## gaseous TiCpF, name: (cyclopentadienyl)fluorotitanium
ωB97M-V//ωB97X-D3(BJ) results
remark: a ground state's spin is unsure
Ti 3d share of the extra electron's orbital in the relaxed anion: 87 %
C 2p share of the extra electron's orbital in the relaxed anion: 9 %
root-mean-square radius of the extra electron's orbital in the relaxed anion: 1.4 Å

## gaseous Ti(SH)4, name: tetrakis(sulfanyl)titanium
ωB97M-V//ωB97X-D3(BJ) results
Ti 3d share of the extra electron's orbital in the relaxed anion: 87 %
H 1s share of the extra electron's orbital in the relaxed anion: 5 %
share of the extra electron's orbital in the relaxed anion that lies outside the free atoms' occupied shells: 5 %
root-mean-square radius of the extra electron's orbital in the relaxed anion: 1.2 Å

## gaseous TiCl3(NH3), name: amminetrichlorotitanium
ωB97M-V//ωB97X-D3(BJ) results
Ti 3d share of the extra electron's orbital in the relaxed anion: 84 %
Cl 3p share of the extra electron's orbital in the relaxed anion: 9 %
share of the extra electron's orbital in the relaxed anion that lies outside the free atoms' occupied shells: 6 %
root-mean-square radius of the extra electron's orbital in the relaxed anion: 1.2 Å

## gaseous TiH2Cl, name: chlorodihydridotitanium
ωB97M-V//ωB97X-D3(BJ) results
Ti 3d share of the extra electron's orbital in the relaxed anion: 97 %
root-mean-square radius of the extra electron's orbital in the relaxed anion: 1.1 Å

## gaseous Ti(OiPr)4, name: tetraisopropoxotitanium (TTIP)
ωB97M-V//ωB97X-D3(BJ) results
Ti 3d share of the extra electron's orbital in the relaxed anion: 81 %
O 2p share of the extra electron's orbital in the relaxed anion: 8 %
share of the extra electron's orbital in the relaxed anion that lies outside the free atoms' occupied shells: 8 %
root-mean-square radius of the extra electron's orbital in the relaxed anion: 1.2 Å

## gaseous TiF2(OH)2, name: difluorodihydroxotitanium
ωB97M-V//ωB97X-D3(BJ) results
Ti 3d share of the extra electron's orbital in the relaxed anion: 75 %
F 2p share of the extra electron's orbital in the relaxed anion: 6 %
share of the extra electron's orbital in the relaxed anion that lies outside the free atoms' occupied shells: 10 %
root-mean-square radius of the extra electron's orbital in the relaxed anion: 1.1 Å